{"compound": "IrAl3", "space_group": "P63/mmc", "system": "isolated 3.1 nm thick (0001) slab, 24-atomic-layer slab, Al-terminated on both sides, unrelaxed spacing of 1.32 Å to the subsurface Al/Ir layer, T = 300 K, transport along [11-20]", "method": "RPBE on rescaled r²SCAN geometries", "remark": "not checked against measurements", "ballistic conductance per width [G₀/nm]": 12.3, "ballistic conductance per cross-sectional area [×10¹⁵ S/m²]": 0.305, "ratio to the bulk's ballistic conductance per area": 1.18, "ratio to the bulk's conductivity (at the same constant relaxation time)": 1.24, "share of the ballistic conductance in the majority spin channel [%]": 58}
{"compound": "Mo", "space_group": "Im-3m", "system": "isolated 1.18 nm thick (111) slab, slab of 13 atomic layers, ordered N adlayer (5.8 atoms/nm²) on the top surface, 300 K, transport along [10-1]", "method": "PBEsol on rescaled r²SCAN geometries", "remark": "not checked against measurements", "ballistic conductance per width [G₀/nm]": 7.13, "ballistic conductance per cross-sectional area [×10¹⁵ S/m²]": 0.471, "ratio to the bulk's ballistic conductance per area": 0.381, "ratio to the bulk's conductivity (at the same constant relaxation time)": 0.113, "ratio to the clean film's ballistic conductance (along the same crystal direction)": 0.925}
{"compound": "Ta2N", "space_group": "P-3m1", "system": "isolated 0.7 nm thick (01-11) slab, slab of 9 atomic planes cleaved to leave Ta 0.18 Å above the underlying N plane on each face, conduction along [2-1-10] at 300 K", "method": "DFT-r2SCAN", "remark": "not checked against measurements", "ballistic conductance per width [G₀/nm]": 4.58, "ballistic conductance per cross-sectional area [×10¹⁵ S/m²]": 0.506, "ratio to the bulk's ballistic conductance per area": 0.720, "ratio to the bulk's conductivity (at the same constant relaxation time)": 0.513}
{"compound": "CoSi", "space_group": "P213", "system": "isolated 1.75 nm thick (100) slab, 32-atomic-layer slab, both sides Co/Si-terminated and cleaved 0.87 Å above the next Co/Si plane, top side covered by an ordered H overlayer (5.2 atoms nm⁻²), at 300 K, current parallel to the more conductive in-plane <100> axis", "method": "RPBE on rescaled r²SCAN geometries", "remark": "not checked against measurements; functionals differ widely on its moments", "ballistic conductance per width (Fermi level shifted by -0.2 eV) [G₀/nm]": 6.13, "ballistic conductance per width (Fermi level shifted by -0.1 eV) [G₀/nm]": 4.80, "ballistic conductance per width (Fermi level shifted by +0.1 eV) [G₀/nm]": 4.74, "ballistic conductance per width (Fermi level shifted by +0.2 eV) [G₀/nm]": 4.80}
{"compound": "Re", "space_group": "P63/mmc", "system": "isolated 1.12 nm thick (0001) slab, 5-atomic-layer film with current flowing along [11-20] at 300 K", "method": "PBEsol + non-self-consistent spin-orbit coupling on rescaled r²SCAN geometries", "remark": "not checked against measurements", "ballistic conductance per width [G₀/nm]": 17.2, "ballistic conductance per cross-sectional area [×10¹⁵ S/m²]": 1.20, "ratio to the bulk's ballistic conductance per area": 1.23, "ratio to the bulk's conductivity (at the same constant relaxation time)": 1.35}
{"compound": "Ru", "space_group": "P63/mmc", "system": "isolated 0.68 nm thick (11-20) slab, slab of 5 atomic layers, ordered Cl adlayer (5 atoms/nm²) on the top surface, 300 K, transport along [0001]", "method": "RPBE on rescaled r²SCAN geometries", "remark": "not checked against measurements; functionals differ widely on its moments", "ballistic conductance per width (Fermi level shifted by -0.2 eV) [G₀/nm]": 8.30, "ballistic conductance per width (Fermi level shifted by -0.1 eV) [G₀/nm]": 8.25, "ballistic conductance per width (Fermi level shifted by +0.1 eV) [G₀/nm]": 8.07, "ballistic conductance per width (Fermi level shifted by +0.2 eV) [G₀/nm]": 8.71}
{"compound": "Pt2Si", "space_group": "I4/mmm", "system": "isolated 1.65 nm thick (101) slab, slab of 15 atomic planes cleaved to leave Pt 0.82 Å above the underlying Si plane on each face, conduction along [010] at 300 K", "method": "PBEsol + non-self-consistent spin-orbit coupling on rescaled r²SCAN geometries", "remark": "not checked against measurements", "ballistic conductance per width (Fermi level shifted by -0.2 eV) [G₀/nm]": 9.19, "ballistic conductance per width (Fermi level shifted by -0.1 eV) [G₀/nm]": 9.49, "ballistic conductance per width (Fermi level shifted by +0.1 eV) [G₀/nm]": 9.24, "ballistic conductance per width (Fermi level shifted by +0.2 eV) [G₀/nm]": 9.27}
{"compound": "OsSi", "space_group": "Pm-3m", "system": "isolated 3.95 nm thick (110) slab, 19-atomic-layer film with current flowing along [1-10] at 300 K", "method": "PBEsol + non-self-consistent spin-orbit coupling on rescaled r²SCAN geometries", "remark": "not checked against measurements", "ballistic conductance per width [G₀/nm]": 14.2, "ballistic conductance per cross-sectional area [×10¹⁵ S/m²]": 0.279, "ratio to the bulk's ballistic conductance per area": 0.816, "ratio to the bulk's conductivity (at the same constant relaxation time)": 0.507}
{"compound": "MoP", "space_group": "P-6m2", "system": "isolated 1.13 nm thick (11-20) slab, slab of 7 atomic layers, ordered F adlayer (5.6 atoms/nm²) on the top surface, 300 K, transport along [0001]", "method": "PBEsol + non-self-consistent spin-orbit coupling on rescaled r²SCAN geometries", "remark": "not checked against measurements; functionals differ widely on its moments", "ballistic conductance per width (Fermi level shifted by -0.2 eV) [G₀/nm]": 8.98, "ballistic conductance per width (Fermi level shifted by -0.1 eV) [G₀/nm]": 7.70, "ballistic conductance per width (Fermi level shifted by +0.1 eV) [G₀/nm]": 8.57, "ballistic conductance per width (Fermi level shifted by +0.2 eV) [G₀/nm]": 7.02}
{"compound": "WC", "space_group": "P-6m2", "system": "isolated 0.71 nm thick (0001) slab, 5-atomic-layer slab, W termination on both surfaces, ordered O overlayer adsorbed on the upper one at a coverage of 6.8 atoms/nm², 300 K, current ∥ [11-20]", "method": "PBEsol + non-self-consistent spin-orbit coupling on rescaled r²SCAN geometries", "remark": "not checked against measurements", "ballistic conductance per width (Fermi level shifted by -0.2 eV) [G₀/nm]": 5.08, "ballistic conductance per width (Fermi level shifted by -0.1 eV) [G₀/nm]": 4.71, "ballistic conductance per width (Fermi level shifted by +0.1 eV) [G₀/nm]": 4.59, "ballistic conductance per width (Fermi level shifted by +0.2 eV) [G₀/nm]": 4.49}
{"compound": "Au", "space_group": "Fm-3m", "system": "free-standing 1.19 nm thick (111) film, 5 atomic layers, with 6.8 F atoms/nm² adsorbed in an ordered layer on the top face, 300 K, current along [1-21]", "method": "PBEsol + non-self-consistent spin-orbit coupling on rescaled r²SCAN geometries", "remark": "not checked against measurements", "ballistic conductance per width [G₀/nm]": 11.2, "ballistic conductance per cross-sectional area [×10¹⁵ S/m²]": 0.733, "ratio to the bulk's ballistic conductance per area": 0.830, "ratio to the bulk's conductivity (at the same constant relaxation time)": 0.676, "ratio to the clean film's ballistic conductance (along the same crystal direction)": 0.839}